compound, system, functional, remark, result
elementary step HCOOH* → HCO* + OH* over Mo(110) in the presence of 4.5 preadsorbed N(CH3)2 species per nm², 1.12 nm² surface supercell, RPBE//rev-vdW-DF2, "the layer rearranges into a higher form than its reference, and a lower one may exist", "reverse activation barrier from the separately adsorbed products 1.79 eV; energy of the transition state less that on the clean surface, both relative to the gas 1.49 eV"
reaction SiH2I2* → SiHI2* + H* on Si-terminated PtSi(011) (axes b < a < c) precovered with 3.8 CH2CHCH2 per nm², 1.58 nm² surface supercell, RPBE//rev-vdW-DF2, "the barrier may be too high, as the path starts above the reactants' lowest state; the layer rearranges into a higher form than its reference, and a lower one may exist", reverse activation barrier from the separately adsorbed products 1.97 eV; energy of the transition state relative to the gas-phase reactant 1.74 eV
CH3CH2I* → CH3CHI* + H* on Ru(0001) precovered with 5.9 CH3/nm², 1.02 nm² surface supercell, RPBE//rev-vdW-DF2, "an adsorbed state may be short-lived; the barrier may be too high, as the path starts above the reactants' lowest state", reverse activation barrier from the separately adsorbed products 0.75 eV
splitting of surface-bound SiH2I2 into adsorbed SiHI2 and one hydrogen adatom on the silicon-terminated (111) face of CoSi2 precovered with 6.3 iodine atoms per square nanometer, 1.12 nm² surface supercell, rev-vdW-DF2, this method missed its lab check on clean surfaces' barriers; the layer rearranges into a lower form than its reference; the layer has a lower arrangement that the search missed, reverse activation barrier from the separately adsorbed products 0.96 eV
the reaction Si3H8* + F* → SiH3SiH2SiH2* + HF* on Si-terminated tetragonal WSi2(112) precovered with 14.5 F per nm², 1.24 nm² cell, optB88-vdW//rev-vdW-DF2, "the same calculation in rev-vdW-DF2 missed its lab check on clean surfaces' barriers; the surface itself rearranges; the layer rearranges into a lower form than its reference; the layer rearranges into a higher form than its reference, and a lower one may exist; the layer has a lower arrangement that the search missed; may include a further rebuilding of the surface", reverse activation barrier from the separately adsorbed products 1.82 eV
CH3OH* → CH2OH* + H* on Ir(111) precovered with 3.9 CO/nm², 1.03 nm² surface supercell, RPBE//rev-vdW-DF2, -, "reverse activation barrier from the separately adsorbed products 0.85 eV; energy of the transition state less that on the clean surface, both relative to the gas 0.58 eV"
AlH(CH3)2* → AlH(CH3)* + CH3* step on a mixed Al/Ni-terminated NiAl(110) slab carrying 2.4 co-adsorbed acac per nm², "1.64 nm² cell, acac: acetylacetonate", rev-vdW-DF2, this method missed its lab check on clean surfaces' barriers, reverse activation barrier from the separately adsorbed products 0.74 eV; energy of the transition state relative to the gas-phase reactant -1.22 eV
the reaction Si3H8* → SiH3SiHSiH3* + H* on Ru/Si-terminated CsCl-type RuSi(110) precovered with 12.3 O per nm², 0.97 nm² cell, r²SCAN+rVV10//rev-vdW-DF2, "the same calculation in rev-vdW-DF2 missed its lab check on clean surfaces' barriers; the surface itself rearranges; an adsorbed state may be short-lived; the layer rearranges into a lower form than its reference; the layer has a lower arrangement that the search missed; the barrier may be too high, as the path starts above the reactants' lowest state; counts from the reactant's rearranged layer; the top may be too high, as its layer is in a higher form than the reactant's; the search may have missed a lower arrangement of the layer; may include a further rebuilding of the surface; a lower path, on which other bonds change too, may exist", reverse activation barrier from the separately adsorbed products 1.34 eV